Relaxed structures from a DFT study of cyclo[C(CHC)CHCHCHCH] adsorbed on Al-terminated Ni2Al3(10-11)

They can include metastable forms and reference structures, such as a clean host or a free molecule. Learned potentials proposed many of the starting structures, and made any amorphous part.

A slab (Al60C7H5Ni30), relaxed in rev-vdW-DF2 with the first 50 atoms held:
102
Lattice="11.7163 0 0 -5.5533 10.3166 0 0 0 25" pbc="T T F"
Al 5.361 1.13 6
Al 1.908 3.193 6
Al -1.546 5.256 6
Al 6.716 7.32 6
Al 3.262 9.383 6
Al 2.685 0.572 6.107
Al 8.154 1.882 6.054
Al -0.769 2.635 6.107
Al 4.7 3.946 6.054
Al 7.493 4.698 6.107
Al 1.246 6.009 6.054
Al 4.039 6.762 6.107
Al -2.208 8.072 6.054
Al 0.585 8.825 6.107
Al 6.055 10.136 6.054
Ni 9.837 0.777 7.418
Ni 6.383 2.841 7.418
Ni 2.929 4.904 7.418
Ni -0.524 6.967 7.418
Ni -3.978 9.031 7.418
Ni 7.162 0.221 7.528
Ni 3.708 2.284 7.528
Ni 0.254 4.348 7.528
Ni -3.2 6.411 7.528
Ni 5.063 8.474 7.528
Al 2.598 0.427 8.839
Al -0.856 2.49 8.839
Al 7.407 4.553 8.839
Al 3.953 6.617 8.839
Al 0.499 8.68 8.839
Al 5.391 1.179 8.892
Al 8.184 1.932 8.946
Al 1.937 3.243 8.892
Al 4.73 3.995 8.946
Al -1.517 5.306 8.892
Al 1.276 6.059 8.946
Al 6.746 7.369 8.892
Al -2.178 8.122 8.946
Al 3.292 9.433 8.892
Al 6.085 10.185 8.946
Ni 7.074 0.074 10.257
Ni 3.62 2.138 10.257
Ni 0.166 4.201 10.257
Ni -3.287 6.264 10.257
Ni 4.975 8.328 10.257
Ni 0.945 1.582 10.366
Ni 9.207 3.645 10.366
Ni 5.753 5.708 10.366
Ni 2.299 7.771 10.366
Ni -1.155 9.835 10.366
Al 8.123 1.791 11.63
Al 4.636 3.854 11.644
Al 1.176 5.941 11.643
Al 5.433 1.217 11.732
Al -0.829 2.503 11.714
Al 7.428 4.581 11.705
Al 3.956 6.641 11.701
Al 6.765 7.426 11.741
Al -2.27 7.977 11.69
Al 0.507 8.692 11.705
Al 6.013 10.05 11.655
Al 2.618 0.471 11.751
Al 1.947 3.297 11.755
Al -1.497 5.338 11.823
Al 3.318 9.47 11.776
Ni 0.844 1.405 13.229
Ni 6.433 2.898 13.236
Ni 9.106 3.458 13.168
Ni 2.953 5.003 13.245
Ni 5.627 5.513 13.152
Ni 2.206 7.585 13.193
Ni -3.931 9.114 13.215
Ni -1.263 9.673 13.165
Ni 9.921 0.85 13.279
Ni -0.49 7.076 13.286
Al 5.299 1.135 14.405
Al 7.988 1.565 14.392
Al 1.929 3.169 14.436
Al 4.54 3.708 14.434
Al 7.482 4.646 14.434
Al 1.031 5.729 14.411
Al 6.779 7.255 14.427
Al 0.648 8.914 14.437
Al -0.736 2.752 14.471
Al 4.106 6.788 14.466
Al 3.321 9.326 14.484
Al 5.969 9.87 14.484
Al -1.661 5.32 14.583
Al -2.309 7.948 14.617
Al 2.652 0.514 14.655
C 8.347 6.159 15.408
C 7.55 6.814 16.462
C -2.588 8.763 16.546
C -2.801 10.244 16.708
H 6.709 6.297 16.945
C -3.855 8.13 16.895
H -1.683 8.319 16.994
H 3.546 0.553 17.13
C 1.411 0.063 17.239
C -4.766 9.146 17.339
H 0.946 1.021 17.483
H 5.915 8.971 17.636

A slab (Al60C7H5Ni30), relaxed in rev-vdW-DF2 with the first 50 atoms held:
102
Lattice="11.7163 0 0 -5.5533 10.3166 0 0 0 25" pbc="T T F"
Al 5.361 1.13 6
Al 1.908 3.193 6
Al -1.546 5.256 6
Al 6.716 7.32 6
Al 3.262 9.383 6
Al 2.685 0.572 6.107
Al 8.154 1.882 6.054
Al -0.769 2.635 6.107
Al 4.7 3.946 6.054
Al 7.493 4.698 6.107
Al 1.246 6.009 6.054
Al 4.039 6.762 6.107
Al -2.208 8.072 6.054
Al 0.585 8.825 6.107
Al 6.055 10.136 6.054
Ni 9.837 0.777 7.418
Ni 6.383 2.841 7.418
Ni 2.929 4.904 7.418
Ni -0.524 6.967 7.418
Ni -3.978 9.031 7.418
Ni 7.162 0.221 7.528
Ni 3.708 2.284 7.528
Ni 0.254 4.348 7.528
Ni -3.2 6.411 7.528
Ni 5.063 8.474 7.528
Al 2.598 0.427 8.839
Al -0.856 2.49 8.839
Al 7.407 4.553 8.839
Al 3.953 6.617 8.839
Al 0.499 8.68 8.839
Al 5.391 1.179 8.892
Al 8.184 1.932 8.946
Al 1.937 3.243 8.892
Al 4.73 3.995 8.946
Al -1.517 5.306 8.892
Al 1.276 6.059 8.946
Al 6.746 7.369 8.892
Al -2.178 8.122 8.946
Al 3.292 9.433 8.892
Al 6.085 10.185 8.946
Ni 7.074 0.074 10.257
Ni 3.62 2.138 10.257
Ni 0.166 4.201 10.257
Ni -3.287 6.264 10.257
Ni 4.975 8.328 10.257
Ni 0.945 1.582 10.366
Ni 9.207 3.645 10.366
Ni 5.753 5.708 10.366
Ni 2.299 7.771 10.366
Ni -1.155 9.835 10.366
Al 8.095 1.8 11.621
Al 1.206 5.926 11.637
Al 6.02 10.048 11.638
Al 2.614 0.447 11.729
Al -0.831 2.512 11.691
Al 4.633 3.856 11.655
Al 7.415 4.579 11.702
Al 3.973 6.658 11.739
Al -2.274 7.98 11.692
Al 0.515 8.704 11.711
Al 3.312 9.489 11.739
Al 5.41 1.212 11.763
Al 1.954 3.28 11.762
Al -1.478 5.353 11.755
Al 6.756 7.408 11.813
Ni 9.101 3.449 13.135
Ni 9.906 0.874 13.203
Ni 0.827 1.406 13.195
Ni 2.96 4.973 13.249
Ni 5.631 5.529 13.174
Ni -0.472 7.076 13.233
Ni 2.207 7.58 13.197
Ni -1.252 9.655 13.221
Ni 6.414 2.901 13.25
Ni -3.911 9.105 13.287
Al 8.007 1.585 14.378
Al -0.755 2.727 14.444
Al 7.5 4.655 14.448
Al -1.591 5.292 14.426
Al 1.059 5.761 14.418
Al 3.321 9.347 14.411
Al 5.899 9.849 14.4
Al 2.682 0.599 14.511
Al 5.32 1.133 14.476
Al 1.914 3.167 14.455
Al 4.585 3.767 14.504
Al 0.659 8.881 14.479
Al 4.014 6.708 14.593
Al 6.81 7.242 14.562
Al -2.293 7.883 14.609
C -3.14 6.217 15.393
C 7.906 5.356 16.41
C 5.956 6.931 16.511
C 4.467 6.722 16.653
C 6.57 5.641 16.807
H 8.447 4.548 16.923
H 6.416 7.8 17.005
C 4.315 5.367 17.136
H 3.839 7.511 17.082
C 5.54 4.72 17.205
H 3.353 4.906 17.371
H 5.702 3.676 17.481
